Computed values

* Ge1 Hf2 (No. 140), Re replacing Hf, 1 out of 16: PET-OMat-S (machine-learned potential) substitution energy E$_{sub}$ 1.6 eV
* Ag2 La2 O5 (No. 12), Hg replacing Ag, 1 out of 8: BEEF-vdW (remark: doubtful: it includes the strain energy of another functional's geometry) substitution energy E$_{sub}$ 0.2 eV
* YScO3 (Pnma), Hf substituting for Y, 1 in 8: HSE06 hybrid DFT substitution energy E$_{sub}$ 3.1 eV
* GaAlBi2 (R3m), Sb substituting for Bi (next to 3 Al and 1 Ga), 1 in 14: r2SCAN meta-GGA substitution energy E$_{sub}$ -0.5 eV
* D024 TiPt3 (P63/mmc), Mo substituting for Ti (site 1 of 2), 1 in 8: HSE06 hybrid DFT substitution energy E$_{sub}$ 3.2 eV
* A15 Nb$_3$Te, Ga replacing Nb, 1 out of 24: HSE06 hybrid DFT (remark: doubtful) substitution energy E$_{sub}$ 1.6 eV
* AuCu I, Co replacing Cu, 1 out of 16: HSE06 hybrid DFT (remark: doubtful) substitution energy E$_{sub}$ 0.2 eV
* O5 Sr1 V2 (No. 59), Cr replacing vanadium, 1 out of 8: HSE06 hybrid DFT substitution energy E$_{sub}$ 2.7 eV
* N2 Si1 (No. 205), Cr replacing Si, 1 out of 16: r2SCAN+rVV10 substitution energy E$_{sub}$ 2.5 eV
* HfGa2-type TiAl$_2$, Cr replacing Al (next to 8 Al and 4 Ti), 1 out of 16: r2SCAN meta-GGA substitution energy E$_{sub}$ 1.3 eV
* scheelite-type BaWO$_4$, Lu replacing Ba, 1 out of 4: HSE06 hybrid DFT (remark: doubtful: it includes the strain energy of another functional's geometry) substitution energy E$_{sub}$ 1.9 eV
* Ba2IrO4 (I4/mmm), K substituting for Ba, 1 in 10: r2SCAN+SOC (remark: doubtful: it includes the strain energy of another functional's geometry) substitution energy E$_{sub}$ 2.9 eV
* Hf2 S1 (No. 194), In replacing Hf, 1 out of 16: TM (remark: doubtful: it includes the strain energy of another functional's geometry) substitution energy E$_{sub}$ 1.1 eV
* Au1 Pt3 Si4 Sr2 (No. 115), Hg replacing Au, 1 out of 4: vdW-DF-cx (remark: doubtful: it includes the strain energy of another functional's geometry) substitution energy E$_{sub}$ 0.0 eV
* Hf1 Se3 (No. 11), Pb replacing Se (site 2 of 3), 1 out of 24: r2SCAN+rVV10 substitution energy E$_{sub}$ 0.2 eV
* Ca4Al6O13 (I-43m), C substituting for Al, 1 in 12: DFT (PBEsol) substitution energy E$_{sub}$ 6.8 eV